r2SCAN+rVV10 gives a SrGeOSe2(100) slab (P212121) (4.6 Å slab) a surface energy of 0.48 J/m2.